Calculated properties

A neutral aluminum vacancy (V_Al) (site 3 of 4) in FeAl5 (P21/m, #11) (36-atom supercell) was studied in AM05, where its near-Fermi-level density of states (DOS, window half-width ≈ 0.4 eV) equals 0.421 states/eV per atom. The (110) face of Mg5La2Y (I4/mmm, #139) (12.9 Å thick layer) was studied in r2SCAN, where its workfunction equals 3.29 eV. Within r2SCAN, Sb substituting for Se (site 2 of 2) in Cd2Hg3S3Se2 (Imm2) (1 in 6) is found to have a total spin magnetic moment of the cell of 0.995 Bohr magnetons and a maximum local spin moment of 0.238 Bohr magnetons. Within r2SCAN, Hf2Ti3Al2C3 (R3m, #160) is found to have a near-Fermi-level density of states (DOS, window half-width ≈ 0.4 eV) of 0.308 states/eV per atom. A neutral O vacancy (site 1 of 3) in KH3Cu2P2O8F2 (C2/m) (36-atom cell) was studied in r2SCAN, where its mean radial displacement of the defect's first coordination shell (positive outward) equals -1.169 Å and its largest displacement magnitude among host-lattice atoms equals 1.291 Å. Hf5NbB4 (P4/m, #83) was studied in PET-OMat-S (machine-learned potential), where its aggregate shear-wave velocity VS equals 2.724 km s⁻¹ and its Debye characteristic temperature from elastic data equals 371.8 K. Within rev-vdW-DF2, a neutral bromine vacancy (V_Br) in ordered TiCl1.5Br1.5 (P-62m, #189) (24-atom simulation cell, with respect to the elemental phases) is found to have a formation energy E_f of 3.00 eV. A neutral aluminum antisite on the titanium site (Al_Ti) in TiPt2Al (P4/mmm, #123) (biaxially strained by -1% in the (001) plane, cell of 48 atoms) was studied in HSE06, where its near-Fermi-level density of states (DOS, window half-width ≈ 0.4 eV) equals 0.423 states/eV per atom. CdAlAsSe (R3m) was studied in PET-OMat-S (machine-learned potential), where its V/N equals 26.2 Å³ per atom. A neutral Al vacancy in MgLaCoAl2 (P4/mmm) (30-atom cell) was studied in LDA, where its near-Fermi-level density of states (DOS, window half-width ≈ 0.4 eV) equals 0.506 states/eV per atom. A (010) film of Cd4ZnS5 (about 10 Å thick ({110} on the underlying cubic axes), with Te for the outermost S) was studied in HSE06, where its theoretical min. direct gap equals 1.671 eV. Within PBEsol, BaIrSbO6 (P312, #149) is found to have a V/N of 15.5 Å³ per atom. Rhodium replacing niobium (Rh_Nb) in NbTe4 (C2/c, #15) (1 of 6 replaced) was studied in LDA (remark: doubtful: it includes the strain energy of another functional's geometry), where its substitution energy E_sub equals 2.40 eV. K4InBrCl4 (Cm, #8) was studied in HSE06, where its theoretical bandgap energy equals 4.10 eV. TiTa5W6 (Immm, #71) was studied in PBEsol, where its heat of formation equals -0.07 eV per atom. The (100) face of SmRuGe (P4/nmm, #129) (4.3 Å thick layer) was studied in PBEsol, where its total magnetic moment per atom equals 1.87 μB per atom. Within MACE-MPA-0 (machine-learned potential), Mg3Hf2TiN6 (C2/m) is found to have a Hill-averaged shear modulus GH of 125.7 GPa, an aggregate Young's modulus Y (VRH) of 306.1 GPa, an isotropic Poisson ratio (VRH) of 0.218, a polycrystalline longitudinal sound velocity of 6.973 km s⁻¹, an aggregate shear-wave velocity VS of 4.186 km s⁻¹ and a Debye characteristic temperature from elastic data of 622.9 K. Within HSE06, the (001) face of SrPtIn (P213, #198) (7.0 Å thick layer) is found to have a near-Fermi-level density of states (DOS, window half-width ≈ 0.2 eV) of 0.356 states/eV per atom. Sc2HfIr2 (P-3m1, #164) was studied in r2SCAN, where its lattice parameter a equals 4.475 Å, its length of lattice vector c equals 5.680 Å, its crystallographic density Dx equals 11.01 g/cm³, its mean nearest-neighbor separation equals 2.759 Å and its smallest interatomic separation equals 2.738 Å. Within rev-vdW-DF2, CrSb3Se6S2 (C2/m) is found to have a heat of formation of -0.28 eV per atom. Within MACE-MPA-0 (machine-learned potential), Pb4Sn2S2Te3Se (Amm2, #38) is found to have a V/N of 31.6 Å³ per atom. Within BLYP, neutral oxygen in an interstitial position (O_i) in Zr3TiNb2N6 (P1, #1) (24-atom supercell) is found to have a near-Fermi-level density of states (DOS, window half-width ≈ 0.4 eV) of 0.332 states/eV per atom. The (110) surface of HfZrRuCo (F-43m) (4.5 Å film) was studied in PBEsol+DMFT, where its long-time d-shell moment in the paramagnet (maximum over sites) equals 0.197 Bohr magnetons, its maximum instantaneous local moment of a d shell equals 1.482 Bohr magnetons and its QP mass enhancement equals 1.184. Within r2SCAN, the (100) face of LiVF4 (Cmmm, #65) (9.6 Å thick layer) is found to have a near-Fermi-level density of states (DOS, window half-width ≈ 0.2 eV) of 0.302 states/eV per atom, a spin polarization near EF of 100 % and a maximum local spin moment of 2.044 Bohr magnetons. Vanadium replacing tungsten in cubic double perovskite Ba2ZnWO6 (1 of 4 replaced) was studied in mBJ (remark: doubtful), where its total spin magnetic moment of the cell equals 1 Bohr magnetons. A neutral barium vacancy (Vac_Ba) in BaTiV2O8 (C2/m, #12) (48-atom simulation cell, with respect to the elemental phases) was studied in r2SCAN, where its formation energy E_f equals 11.82 eV. Y2CrMnO6 (P21/c) was studied in vdW-DF2 (remark: not the ground state; doubtful), where its theoretical max. energy gap near EF equals 0.353 eV. Within HISS, the (10-11) surface of Li2ZrF6 (P-31m) (6.3 Å film) is found to have an EA of 2.25 eV. Within PET-OMat-S (machine-learned potential), zinc replacing copper (Zn_Cu) (4-fold site) in Sr3Cu9Al2 (C2/m, #12) (1 of 18 replaced) is found to have a substitution energy E_sub of -0.25 eV. Within EAM (force field), CoPt5Ni6 (Immm) is found to have a bulk modulus of 208 GPa. Within HSE06, tin replacing antimony (Sn_Sb) (site 1 of 3) in Ba2AgZn3Sb4 (C222, #21) (1 of 12 replaced) is found to have a substitution energy E_sub of 0.22 eV. Within HSE06, Mn4GaGe (Cmcm) is found to have a near-Fermi-level density of states (DOS, window half-width ≈ 0.4 eV) of 0.322 states/eV per atom, a spin polarization near EF of -23.39 % and a maximum local spin moment of 4.228 Bohr magnetons.